r2SCAN+rVV10//rev-vdW-DF2 run on SiH3SiHSiH3 adsorbed on Si-terminated Mo3Si(110) precovered with 3.7 PF3 per nm², 1.35 nm² cell (remark: the same calculation in rev-vdW-DF2 missed its lab check on clean surfaces; the layer rearranges into a higher form than its reference, and a lower one may exist; an adsorbate has partly split) finished: ΔE_ads relative to the clean surface (positive = weaker adsorption) = 0.98 eV